Simulation summary

Calculations on Cs2ZrI6 (space group Fm-3m) with DFT-PBEsol (remark: without LO-TO splitting) yield a highest zone-center phonon of 180 cm⁻¹.
With HSE06+D3(BJ), we obtain for Te₂O₃F₂ (space group P1̄) (+1% (001) biaxial strain) (remark: without LO-TO splitting) a highest zone-center phonon of 766 cm⁻¹.
With PET-OMAD-S (machine-learned potential), we obtain for inverse perovskite Sr₃PbO (+1% (110) biaxial strain) (remark: without LO-TO splitting) a highest zone-center phonon of 239 cm⁻¹.
Calculations on C₂CdN₂S₂ (space group P2₁/c) with rVV10 (remark: without LO-TO splitting) yield a highest zone-center phonon of 2097 cm⁻¹.
With DFT-PBEsol, we obtain for VMoPt₄ (space group Pmmm) (with the lattice vectors of NbMoPt₄) (remark: without LO-TO splitting) a highest zone-center phonon of 210 cm⁻¹.
Calculations on InGa₅As₃Sb₃ (space group P3m1) (+2.4% equibiaxial strain in (0001), other strain components zero) with DFT-r2SCAN (remark: without LO-TO splitting) yield a highest zone-center phonon of 243 cm⁻¹.
Calculations on Ga₃GeSe₂ (space group Immm) with DFT-HSE06 (remark: without LO-TO splitting) yield a highest zone-center phonon of 188 cm⁻¹.
Calculations on MgZn₃S₄ (space group P3m1) with DFT-PBEsol (remark: without LO-TO splitting) yield a highest zone-center phonon of 389 cm⁻¹.
Calculations on BaSr3O4 (space group Pm-3m) (+2% biaxial strain in the (001) plane, other dimensions held) with HISS (remark: without LO-TO splitting) yield a highest zone-center phonon of 318 cm⁻¹.
Calculations on Al3RhGa2 (space group Immm) with MACE-MPA-0 (machine-learned potential) (remark: without LO-TO splitting) yield a highest zone-center phonon of 317 cm⁻¹.
With DFT-HSE06, we obtain for Ga₂AlAsSb₂ (space group Imm2) (remark: without LO-TO splitting) a highest zone-center phonon of 333 cm⁻¹.
With PET-OMAD-S (machine-learned potential), we obtain for Al₄NAs₃ (space group Amm2) (remark: without LO-TO splitting) a highest zone-center phonon of 543 cm⁻¹.